## BaAuInGe2 (space group I4mm)
r2SCAN meta-GGA results
nearest neighbours (Au–Ge): 2.64 Å
nearest neighbours (Au–In): 2.77 Å
nearest neighbours (Ba–Ge): 3.56 Å

## BaSr2Y6O12 (space group P-6)
r2SCAN meta-GGA results
energy of formation: -3.60 eV/atom

## La3Pd4Au2 (space group C2/m)
r2SCAN meta-GGA results
shear modulus: 14.0 GPa
Young's modulus: 39.8 GPa
Poisson ratio: 0.42
density: 9.92 g/cm³
hydrostatic bulk modulus: 78.9 GPa
universal anisotropy index: 2.5

## Ba2Sn8Bi (space group P-1)
r2SCAN meta-GGA results
nearest neighbours (Sn–Sn): 3.00 Å
nearest neighbours (Sn–Bi): 3.24 Å
nearest neighbours (Ba–Sn): 3.58 Å

## Mg6PdAg5 (space group P2/m)
r2SCAN meta-GGA results
colour CIELAB (L*): 86
colour CIELAB (a*): 1
colour CIELAB (b*): -7
colour CIELAB (C*): 7

## CaPd2GaGe (space group P4/nmm)
r2SCAN meta-GGA results
reflectance (450 nm): 53 %
reflectance (550 nm): 68 %
reflectance (633 nm): 72 %
reflectance (650 nm): 73 %

## SrIrIn2Ga2 (space group Pmma)
r2SCAN meta-GGA results
states at the Fermi level: 0.23 per eV per atom

## Ca4Fe9O17 (space group P1)
r2SCAN+U shifted to the HSE06 gap results
refractive index at long wavelengths: 2.19
electronic permittivity: 4.80
refractive index at 589 nm: 2.30
birefringence at long wavelengths: 0.172
birefringence at 589 nm: 0.277
onset of direct absorption at 1 per μm: 1.74 eV